First-principles data

Crystal  Symmetry  Case  Method  Result
AlHg2CsTe4  I222  -  DD-r2SCANH  calculated E_gap 2.4 eV
NiFeCo2S6  R3  uniaxial strain ∥ [0001]: +1.5%  DFT-PBEsol  cell volume per atom 14 A^3/atom